DFT results

Task: estimate the DFT-r2SCAN result for Cs2H6TeO6Cl2 (P21/c).
Answer: shear modulus 9.0 GPa, modulus of elasticity 23.3 GPa, negative ratio of transverse to axial strain 0.29, crystallographic density Dx 3.55 g/cm3, modulus of hydrostatic compression 18.9 GPa and universal anisotropy index (5G_V/GR + KV/KR − 6) 0.57

Task: estimate the DFT-r2SCAN result for cubic MgSnF₆ (Fm-3m).
Answer: shear modulus 41.0 GPa, modulus of elasticity 105 GPa, negative ratio of transverse to axial strain 0.29, crystallographic density Dx 3.49 g/cm3, modulus of hydrostatic compression 82.1 GPa and universal anisotropy index (5G_V/GR + KV/KR − 6) 2.6